At the r²SCAN level, a Zn atom (bonded to 4 O at 1.93 to 1.99 Å) in amorphous In-Ga-Zn-O (In:Ga:Zn = 1:3:6) (non-defective cell, melt-quench realization 2) (remark: such values missed their lab check; a learned potential made the glass) shows a quadrupole coupling C_Q of ⁶⁷Zn of 17.1 MHz and a field-gradient asymmetry η of 0.25.
At the HSE06 on r²SCAN geometries level, a Zn atom (bonded to 5 O; 3.30 Å from the defect) at an O vacancy holding one H (charge -1; as H on metal; the missing O was bonded to 1 In, 1 Ga and 2 Zn; nearest metals Ga at 1.9 Å, Zn at 2.1 Å, In at 2.3 Å, Ga at 2.4 Å and Zn at 2.5 Å) in amorphous InGaZnO₄ generated with a cooling rate of 270 K/ps (remark: such values missed their lab check; a learned potential made the glass; metals trap two of the electrons, and in HSE06 such forms are almost never as stable as charge +1) shows a quadrupole coupling C_Q of ⁶⁷Zn of 25.5 MHz.
At the LAK on r²SCAN geometries level, a Zn atom (bonded to 4 O; 2.49 Å from the defect) at interstitial H (charge -1; as a hydroxyl; nearest metals Zn at 2.4 Å, Zn at 2.5 Å, In at 2.5 Å, In at 2.6 Å and In at 2.7 Å) in non-crystalline In-Zn oxide of metal composition In:Zn = 1:1 (remark: such values missed their lab check; a learned potential made the glass; it may ionize in a larger cell; metals trap two of the electrons, and in HSE06 such forms are almost never as stable as charge +1; includes a lasting rearrangement of the glass) shows a quadrupole coupling C_Q of ⁶⁷Zn of 51.7 MHz.
According to LAK on r²SCAN geometries, a Zn atom (bonded to 4 O; 3.42 Å from the defect) at an O vacancy (charge +2; the missing O was bonded to 1 In and 2 Ga; nearest metals Ga at 2.6 Å, In at 2.7 Å, Ga at 3.1 Å, Ga at 3.3 Å and Zn at 3.4 Å) in amorphous In-Ga-Zn-O (In:Ga:Zn = 1:4:1) (remark: such values missed their lab check; a learned potential made the glass; includes a lasting rearrangement of the glass) has a quadrupole coupling C_Q of ⁶⁷Zn of 22.7 MHz.
At the LAK on r²SCAN geometries level, a Zn atom (bonded to 5 O; 3.31 Å from the defect) at an O vacancy holding one H (charge +1; as H on metal; the missing O was bonded to 1 In, 1 Ga and 2 Zn; nearest metals Ga at 1.9 Å, Zn at 2.0 Å, In at 2.5 Å, Zn at 2.6 Å and Zn at 3.3 Å) in amorphous In-Ga-Zn oxide (In:Ga:Zn = 1:1:4) (remark: such values missed their lab check; a learned potential made the glass) shows a quadrupole coupling C_Q of ⁶⁷Zn of 26.7 MHz.
At the HSE06 on r²SCAN geometries level, a Zn atom (bonded to 4 O; 2.53 Å from the defect) at interstitial H (charge +1; as a hydroxyl; nearest metals Zn at 2.4 Å, Zn at 2.5 Å, In at 2.5 Å, Zn at 2.5 Å and Ga at 2.6 Å) in amorphous In-Ga-Zn-O (In:Ga:Zn = 5:1:6) (remark: such values missed their lab check; a learned potential made the glass; the sign means little, as η is near 1) shows a quadrupole coupling C_Q of ⁶⁷Zn of 9.3 MHz.
At the HSE06 on r²SCAN geometries level, a Zn atom (bonded to 4 O; 3.65 Å from the defect) at an O vacancy (charge 0; the missing O was bonded to 1 In and 4 Zn; nearest metals Zn at 1.7 Å, Zn at 1.7 Å, In at 2.3 Å, Zn at 2.3 Å and Zn at 2.4 Å) in non-crystalline In-Zn oxide of metal composition In:Zn = 1:5 (remark: such values missed their lab check; a learned potential made the glass; it may ionize in a larger cell) shows a quadrupole coupling C_Q of ⁶⁷Zn of -20.9 MHz.
According to LAK on r²SCAN geometries, a Zn atom (bonded to 3 O and 1 H; to 4 O without the defect; 1.77 Å from the defect) at an O vacancy holding one H (charge +1; as H on metal; the missing O was bonded to 1 Ga and 2 Zn; nearest metals Ga at 1.8 Å, Zn at 2.0 Å, Zn at 2.5 Å, Zn at 3.5 Å and Zn at 3.7 Å) in amorphous In-Ga-Zn-O (In:Ga:Zn = 1:1:2) (remark: such values missed their lab check; a learned potential made the glass) has a quadrupole coupling C_Q of ⁶⁷Zn of -24.8 MHz.